DFT results

formula; space group; system; method; shortest F–Mg separation, defect charge +1 [Å]; shortest F–Mg separation, defect charge -1 [Å]
ordered Mg0.25Zn0.75Se; No. 215; interstitial fluorine atom, an ordered alloy; DD-RSH-CAM; 1.90; 1.94